Compound, Case, Theory, Remark, "Core-level Hf 4f7/2 binding-energy shift (relative to Hf bonded to O and 11 C in gaseous Hf(MeCp)2Me(OMe), after adding the adsorbate-free surface's work function) [eV]", "Initial-state part of the Hf 4f7/2 shift (relative to Hf bonded to O and 11 C in gaseous Hf(MeCp)2Me(OMe), after adding the adsorbate-free surface's work function) [eV]", "Final-state (screening) part of the Hf 4f7/2 shift (relative to Hf bonded to O and 11 C in gaseous Hf(MeCp)2Me(OMe), after adding the adsorbate-free surface's work function) [eV]"
bare Mo(110) surface, "Hf atom (bonded to O, H and 11 C, and to Mo of the surface) of intact adsorbed Hf(MeCp)2Me(OMe), coverage 0.65 per nm²", r2SCAN ΔSCF on r2SCAN+rVV10 geometries, "not checked against measurements; partly dissociated, with a bond stretched by over 18%; at best metastable, as a reacted form is lower; less sure for a transition metal in a compound", 0.16, 2.53, -2.37